Simulation summary

orthorhombic CsPbBr3 in Pnma, (010) surface, 6.8 Å film / PBEsol / ionization energy 5.87 eV; vs experimental value: CsPbBr3 (orthorhombic perovskite, Pnma): ionisation energy 5.3 eV (polycrystalline film, measured in air, photoelectron spectroscopy in air)
monoclinic Al₅Zn₂ in C2/m / r2SCAN+rVV10 / density of states within about 0.4 eV of the Fermi level 0.330 states/eV per atom
monoclinic NbTaLu₂O₈ in P2, N_{O} center (site 2 of 4), site fraction 1/16 / PBE / net spin moment of the cell 1 μB / largest spin moment on one atom 0.471 μB
monoclinic Ni₂Co₃Si₁₀ in C2/m, Al_{Si} center (next to 2 Co and 2 Ni), with 10% aluminum / PBEsol / density of states within about 0.4 eV of the Fermi level 0.289 states/eV per atom